Relaxed structures from a DFT study of these cases:
- an O vacancy near the interface of amorphous Al2O3 on amorphous InGaZn4O7
- an O vacancy with added S near the interface of amorphous Al2O3 on amorphous InGaZn4O7

They can include metastable forms and reference structures, such as a clean host or a free molecule. Learned potentials proposed many of the starting structures, and made any amorphous part.

A periodic cell (Al52Ga11In11O154SZn44, charge +6), relaxed in HSE06:
273
Lattice="11 0 0 0 11 0 0 0 25.5228" pbc="T T T"
Zn 3.601 4.411 0.009
Zn 0.603 1.396 0.1
O 5.563 3.953 0.141
O 8.594 7.769 0.183
Al 10.722 4.624 0.331
Zn 2.32 6.969 0.318
Zn 10.565 7.915 0.378
Zn 5.137 8.675 0.367
Ga 6.695 0.512 0.456
In 7.59 5.849 0.615
O 7.032 9.739 0.579
O 3.246 8.848 0.756
Zn 8.659 2.346 1.343
O 3.027 5.614 1.429
O 6.066 7.228 1.456
O 3.993 1.901 1.655
O 10.466 1.587 1.773
O 7.796 4.04 2.012
O 6.925 1.374 2.065
O 10.853 4.514 2.135
O 0.892 7.632 2.097
In 7.785 8.486 2.097
In 5.77 3.201 2.175
Zn 4.505 6.502 2.347
Zn 1.365 5.739 2.523
O 8.732 6.678 2.647
Zn 2.401 8.892 2.555
Zn 10.716 10.908 2.656
Ga 3.077 0.999 2.975
O 9.55 9.4 2.97
O 1.707 10.703 2.99
Zn 0.323 2.807 3.121
O 4.884 4.82 3.299
Zn 10.469 7.66 3.463
In 8.946 4.833 3.602
O 3.838 7.906 3.605
O 6.989 9.678 3.67
O 4.428 0.067 3.826
Zn 6.371 0.617 3.786
O 2.174 2.443 3.781
O 5.741 2.446 4.277
O 1.912 5.507 4.446
Zn 5.338 8.885 4.397
In 3.347 3.937 4.548
Ga 8.736 10.011 4.614
O 10.185 3.374 4.7
O 10.305 0.196 4.757
Zn 5.77 5.699 4.795
O 0.946 8.425 4.835
Zn 2.62 7.343 5.037
Zn 1.114 10.383 4.953
O 9.937 6.332 5.078
O 7.57 4.994 5.262
O 7.728 0.448 5.38
O 6.351 7.355 5.543
Zn 4.268 0.482 5.698
In 0.344 4.844 5.734
Zn 9.47 1.583 5.878
Ga 8.145 6.844 5.898
O 8.905 8.661 5.862
O 4.655 4.524 6.002
In 6.463 3.194 6.101
O 5.116 9.729 6.136
O 2.402 0.201 6.163
In 10.775 7.985 6.522
O 1.733 3.572 6.676
O 3.306 7.717 6.83
Zn 6.654 10.738 6.889
O 5.401 1.404 7.011
Zn 1.504 1.651 6.956
O 8.195 2.406 7.127
Zn 5.355 8.132 7.231
Zn 2.753 9.578 7.342
O 0.507 6.189 7.424
O 10.69 1.431 7.572
O 0.813 9.296 7.672
Zn 4.643 5.065 7.849
O 8.616 6.8 7.757
O 6.234 3.971 8.13
Zn 2.245 6.857 8.181
O 6.718 9.477 8.385
Zn 4.187 1.182 8.549
Ga 1.895 3.801 8.521
O 5.574 6.667 8.488
Zn 9.764 2.802 8.591
Zn 0.028 10.773 8.564
Zn 6.986 2.275 8.707
Zn 7.272 5.555 8.739
O 3.857 10.262 8.811
O 2.514 2.104 8.93
Zn 10.175 5.707 8.88
O 3.059 5.14 8.959
In 8.301 8.37 9.197
O 8.744 4.384 9.296
O 0.343 4.035 9.45
O 9.477 10.051 9.622
O 5.714 1.353 9.868
O 2.262 7.659 9.919
Zn 5.631 10.181 10.001
O 8.549 1.944 10.108
O 1.172 10.92 10.235
O 10.201 7.061 10.311
Zn 5.48 7.238 10.333
O 7.445 6.98 10.525
In 2.842 9.575 10.529
Ga 8.461 0.216 10.705
Zn 3.355 5.287 10.892
In 2.1 1.661 11.041
Ga 8.35 3.635 10.989
Ga 0.875 7.245 11.001
O 4.704 8.785 11.143
Ga 5.391 2.409 11.317
O 3.711 3.291 11.311
Zn 10.825 10.016 11.271
O 7.137 10.151 11.262
O 6.571 3.828 11.371
Zn 0.235 4.332 11.458
O 3.589 0.277 11.58
O 9.406 4.816 11.941
O 4.76 6.138 11.901
Zn 8.878 6.78 11.871
O 0.406 2.476 11.986
O 1.597 5.747 11.959
O 0.784 8.659 12.12
O 9.516 0.041 12.228
Zn 6.328 5.353 12.552
Zn 4.738 7.943 12.932
O 5.561 1.581 13.049
Ga 10.043 1.628 12.966
Zn 7.591 9.491 13.005
O 8.4 2.511 13.082
Al 4.004 0.622 13.249
Zn 3.636 3.573 13.218
O 2.763 1.831 13.479
O 8.856 8.025 13.487
Al 2.016 6.259 13.707
O 3.027 7.699 13.787
Zn 10.784 8.454 13.828
Zn 8.995 4.441 13.876
O 7.557 5.703 13.92
Ga 7.162 1.645 14.152
O 6.247 8.395 14.154
Zn 1.21 2.588 14.255
O 2.631 4.713 14.328
O 4.16 10.202 14.28
O 10.853 1.204 14.489
O 10.662 3.902 14.482
O 0.547 6.783 14.502
O 7.119 10.79 14.543
O 1.093 9.702 14.7
Al 2.754 9.118 14.833
S 5.296 3.49 14.895
Al 7.641 7.264 14.881
Al 5.677 9.813 15.282
O 4.412 2.404 15.609
Al 0.169 10.918 15.58
O 7.839 1.726 15.909
O 4.937 4.67 15.899
O 9.567 10.155 15.978
Al 2.849 4.459 16.132
O 1.568 3.205 16.233
Al 10.864 3.858 16.186
Al 0.689 6.736 16.241
O 6.486 6.769 16.191
Al 7.965 10.923 16.218
O 9.002 7.353 16.334
O 2.386 6.182 16.363
O 3.245 8.889 16.466
O 5.357 0.093 16.648
O 6.847 9.236 16.662
O 7.82 4.43 16.912
O 10.675 5.462 16.871
O 0.88 0.51 16.993
Al 6.273 5.264 17.041
O 0.501 8.271 17.117
Al 9.784 8.783 17.085
Al 4.869 1.675 17.199
O 9.984 2.894 17.271
Al 8.146 2.661 17.453
Al 9.001 5.716 17.549
Al 1.597 1.938 17.565
Al 6.564 7.72 17.713
Al 3.416 6.266 17.822
Al 2.114 8.899 17.784
O 3.294 1.554 17.947
O 3.223 4.507 17.94
O 7.722 0.164 17.968
O 6.11 2.712 17.992
Al 6.129 10.367 18.118
O 5.177 6.232 18.237
O 7.69 6.575 18.512
O 2.611 7.452 18.708
O 9.505 9.485 18.685
O 1.157 2.945 18.941
O 5.733 8.808 18.911
O 2.296 10.181 18.93
O 8.789 2.077 19.12
Al 10.264 3.183 19.139
O 9.377 4.774 19.101
Al 8.99 0.277 19.31
O 5.195 0.337 19.365
Al 3.393 0.498 19.381
Al 2.584 4.093 19.604
Al 5.827 3.084 19.711
O 6.571 4.677 20.02
O 1.242 5.375 19.993
O 4.027 3.013 20.129
Al 8.254 5.664 20.147
Al 5.33 5.909 20.09
Al 10.032 8.63 20.108
O 0.754 8.496 20.188
O 10.701 0.345 20.27
Al 1.995 7.103 20.358
O 9.262 7.146 20.414
O 3.69 5.558 20.535
Al 1.224 10.237 20.476
Al 5 8.672 20.57
O 7.828 10.823 20.601
O 2.461 0.541 20.865
Al 6.222 0.405 21.011
O 10.591 3.128 20.953
O 3.308 8.39 21.011
O 5.911 7.219 21.1
O 6.052 2.143 21.175
Al 0.614 4.497 21.391
O 5.328 10.009 21.626
Al 10.798 1.524 21.689
O 9.606 9.256 21.704
Al 4.393 2.636 21.881
O 2.229 3.849 21.949
O 8.466 5.599 21.992
O 1.881 6.646 22.112
Al 9.073 7.353 22.179
Al 8.487 10.535 22.27
O 0.986 10.161 22.397
O 9.286 1.189 22.533
Al 3.339 5.367 22.459
Al 2.386 0.391 22.643
O 4.054 1.159 22.78
O 4.774 4.129 22.785
Al 3.025 8.103 22.764
O 6.868 0.371 22.945
O 1.112 1.708 22.955
O 10.852 4.871 22.958
O 7.674 7.985 22.985
O 4.274 6.859 23.091
Al 6.025 7.271 23.064
Al 9.021 4.633 23.324
O 10.482 7.527 23.273
O 7.604 3.453 23.379
Al 10.662 9.353 23.386
Al 5.089 10.567 23.386
Al 7.926 1.734 23.509
O 3.304 9.87 23.489
Al 0.865 6.387 23.645
Al 1.687 3.343 23.733
O 8.999 9.989 23.934
Al 6.092 4.277 23.976
O 2.346 5.13 24.049
O 5.798 8.896 24.079
O 6.578 5.938 24.189
O 1.978 7.89 24.202
Al 7.744 8.906 24.549
O 3.073 2.771 24.698
Al 2.159 9.596 24.995
O 5.09 0.415 25.075
O 0.462 3.235 25.096
O 9.121 4.79 25.108
O 0.344 9.558 25.099
O 8.029 1.518 25.227
O 0.415 6.177 25.426
O 2.219 0.356 25.454
Al 3.666 1.381 25.505

A periodic cell (Al52Ga11In11O154SZn44, charge +6), relaxed in HSE06:
273
Lattice="11 0 0 0 11 0 0 0 25.5228" pbc="T T T"
Zn 3.71 4.469 0.022
Zn 0.682 1.409 0.135
O 5.671 3.998 0.131
O 8.655 7.758 0.161
Al 10.795 4.637 0.337
Zn 2.323 7.024 0.378
Zn 10.605 7.921 0.408
Zn 5.2 8.692 0.372
Ga 6.769 0.516 0.51
In 7.643 5.835 0.635
O 7.116 9.747 0.579
O 3.308 8.877 0.774
Zn 8.725 2.342 1.373
O 3.074 5.639 1.414
O 6.106 7.223 1.403
O 4.053 1.868 1.659
O 10.525 1.571 1.762
O 7.842 4.007 2.016
O 6.981 1.375 2.118
O 10.925 4.5 2.122
O 0.962 7.614 2.087
In 7.814 8.453 2.107
In 5.816 3.192 2.185
Zn 4.544 6.557 2.33
Zn 1.435 5.703 2.534
O 8.77 6.616 2.582
Zn 2.452 8.904 2.588
Zn 10.694 10.899 2.69
Ga 3.138 0.961 2.99
O 9.582 9.345 2.98
O 1.726 10.702 2.959
Zn 0.391 2.791 3.117
O 4.951 4.864 3.205
Zn 10.521 7.649 3.435
In 8.984 4.808 3.592
O 3.86 7.903 3.628
O 7.017 9.571 3.65
Zn 6.365 0.615 3.823
O 2.225 2.411 3.775
O 4.439 10.965 3.84
O 5.517 2.513 4.295
O 1.968 5.431 4.428
Zn 5.341 8.955 4.418
In 3.505 3.864 4.467
O 10.211 3.372 4.648
Ga 8.684 9.979 4.626
O 10.296 0.156 4.744
Zn 5.822 5.7 4.705
O 0.99 8.405 4.826
Zn 1.11 10.377 4.903
Zn 2.635 7.251 5.01
O 9.965 6.35 5.053
O 7.611 4.992 5.253
O 7.677 0.372 5.402
O 6.372 7.333 5.497
Zn 4.266 0.393 5.701
In 0.371 4.816 5.689
Zn 9.368 1.558 5.824
Ga 8.149 6.835 5.847
O 8.898 8.645 5.937
O 4.634 4.684 5.97
In 6.391 3.206 6.059
O 2.369 0.16 6.181
O 5.15 9.662 6.291
In 10.796 7.943 6.474
O 1.646 3.531 6.7
O 3.225 7.594 6.846
Zn 1.39 1.62 6.906
O 5.342 1.403 7.009
Zn 5.201 7.877 7.038
Zn 6.642 10.763 6.97
O 8.113 2.475 7.063
Zn 2.778 9.513 7.28
O 0.418 6.114 7.442
O 10.601 1.336 7.568
Zn 4.565 5.126 7.846
O 8.515 6.734 7.763
O 0.864 9.103 7.758
O 6.047 3.918 8.111
Zn 2.083 6.898 8.24
Zn 4.021 1.139 8.42
Zn 7.254 5.339 8.439
Zn 10.944 10.64 8.434
Zn 9.537 2.695 8.476
Ga 1.821 3.819 8.511
Zn 6.77 2.168 8.592
O 5.731 6.753 8.552
O 3.758 10.229 8.819
O 2.401 2.088 8.866
O 2.991 5.162 8.948
Zn 10.158 5.579 8.906
O 7.007 10.152 8.897
In 8.134 8.311 9.056
O 8.668 4.332 9.323
O 0.334 3.973 9.561
O 9.464 9.818 9.553
O 5.413 1.401 9.832
O 8.342 1.826 9.955
O 2.196 7.534 10.073
Zn 5.42 10.382 10.133
O 1.001 10.812 10.127
Zn 5.456 7.324 10.346
Ga 8.225 0.024 10.371
O 10.136 6.85 10.39
In 2.69 9.538 10.47
In 1.793 1.622 10.817
Ga 8.177 3.46 10.95
Zn 3.154 5.378 10.897
O 7.394 7.704 10.956
Ga 0.766 7.138 11.129
Zn 10.684 9.813 11.139
Ga 5.056 2.517 11.184
O 4.622 8.885 11.153
O 3.393 3.343 11.338
O 6.384 3.787 11.267
Zn 0.066 4.282 11.514
O 3.191 0.281 11.586
O 6.86 10.726 11.705
O 4.65 6.2 11.807
Zn 8.801 6.613 11.861
O 9.199 4.658 11.977
O 9.369 10.896 11.954
O 0.289 2.391 12.055
O 1.45 5.675 12.133
O 0.579 8.569 12.197
Zn 6.035 5.18 12.518
Zn 7.375 9.058 12.56
Ga 9.868 1.396 12.794
O 8.217 2.286 12.827
O 5.188 1.639 12.883
Zn 4.549 7.946 12.878
Al 3.712 0.626 13.199
Ga 6.907 0.987 13.155
Zn 3.283 3.448 13.241
O 8.705 7.911 13.566
O 2.583 1.771 13.808
O 7.322 5.589 13.799
O 2.923 7.657 13.838
Zn 8.682 4.165 13.868
Al 1.894 6.231 13.877
Zn 10.685 8.386 13.924
O 6.053 8.393 14.13
Zn 0.879 2.48 14.2
O 4.074 10.233 14.186
O 10.511 1.063 14.445
O 2.663 4.731 14.42
O 10.375 3.765 14.568
Al 7.338 7.19 14.563
O 1.138 9.733 14.625
O 7.039 10.888 14.636
O 0.442 6.775 14.701
Al 2.753 9.111 14.819
S 5.408 3.695 15.024
O 6.589 2.84 15.177
Al 5.423 9.871 15.39
Al 0.189 10.89 15.503
O 4.247 2.946 15.817
O 5.476 4.906 15.929
O 9.675 9.956 15.975
Al 8.038 10.612 16.076
O 1.433 3.082 16.224
Al 2.685 4.342 16.193
Al 10.707 3.678 16.252
O 7.06 6.899 16.256
O 3.676 8.985 16.345
O 2.354 6.143 16.427
Al 0.574 6.748 16.479
O 5.257 0.243 16.663
O 6.864 9.372 16.722
O 0.861 0.434 16.966
O 10.864 5.198 17.024
O 8.08 4.346 17.121
O 9.828 7.314 17.15
O 0.979 8.481 17.068
Al 4.838 1.865 17.171
Al 6.688 5.41 17.195
Al 10.293 8.969 17.327
O 9.947 2.64 17.395
O 7.802 0.627 17.523
Al 1.57 1.864 17.575
Al 3.546 6.217 17.746
Al 8.137 2.524 17.774
Al 9.299 5.698 17.79
Al 6.719 7.83 17.787
Al 2.55 8.963 17.754
O 3.318 4.468 17.927
O 3.297 1.615 17.959
O 6.179 2.713 18.078
Al 6.204 10.592 18.068
O 5.317 6.343 18.162
O 7.72 6.479 18.552
O 2.9 7.484 18.69
O 9.649 9.701 18.785
O 1.199 2.921 18.949
O 5.893 8.976 18.925
O 2.56 10.226 18.941
Al 10.361 3.16 19.264
O 9.516 4.767 19.319
O 5.338 0.465 19.395
Al 3.531 0.65 19.445
O 8.845 2.082 19.408
Al 9.266 0.352 19.54
Al 2.645 4.078 19.587
Al 5.843 3.106 19.784
O 1.35 5.385 19.968
Al 5.405 5.981 20.042
O 6.603 4.699 20.055
O 0.868 8.501 20.126
Al 10.139 8.657 20.148
O 4.044 2.948 20.151
Al 8.291 5.672 20.239
O 10.917 0.408 20.343
Al 2.159 7.104 20.321
O 9.263 7.221 20.411
O 3.785 5.563 20.496
Al 1.437 10.206 20.51
Al 5.089 8.754 20.557
O 7.919 10.836 20.585
O 2.603 0.54 20.928
O 10.75 3.136 21.042
O 3.386 8.443 21.011
Al 6.33 0.46 21.056
O 5.989 7.283 21.051
O 6.096 2.189 21.25
Al 0.735 4.553 21.419
O 5.404 10.071 21.632
O 9.73 9.319 21.711
Al 10.944 1.546 21.787
Al 4.416 2.656 21.947
O 2.34 3.86 21.962
O 8.54 5.651 22.037
O 1.973 6.651 22.083
Al 9.146 7.392 22.198
Al 8.559 10.526 22.311
O 1.115 10.14 22.421
O 9.388 1.185 22.547
Al 3.434 5.388 22.47
Al 2.491 0.387 22.72
O 4.855 4.161 22.789
Al 3.111 8.123 22.769
O 6.975 0.386 22.943
O 4.137 1.18 22.86
O 7.743 8.079 22.941
O 1.24 1.716 23.014
O 10.933 4.921 22.96
O 4.368 6.883 23.053
Al 6.112 7.31 23.06
O 10.573 7.554 23.248
O 7.707 3.467 23.369
Al 9.111 4.66 23.351
Al 10.763 9.368 23.415
Al 5.178 10.576 23.416
Al 8.029 1.75 23.536
O 3.414 9.86 23.503
Al 0.956 6.412 23.651
Al 1.794 3.37 23.776
Al 6.191 4.305 23.965
O 2.428 5.157 24.042
O 9.097 9.996 23.959
O 6.684 5.969 24.146
O 5.876 8.909 24.083
O 2.067 7.892 24.197
Al 7.824 8.923 24.574
O 3.187 2.82 24.727
Al 2.242 9.6 25.005
O 5.181 0.418 25.095
O 0.545 3.251 25.096
O 9.191 4.79 25.123
O 0.432 9.548 25.119
O 8.086 1.529 25.249
O 2.297 0.383 25.357
O 0.468 6.194 25.41
Al 3.753 1.395 25.498
